Simulation summary

When the monoclinic Ta<sub>11</sub>Te<sub>4</sub>(001) surface (P2/m) is calculated with DFT-r2SCAN, the WF is 4.54 eV.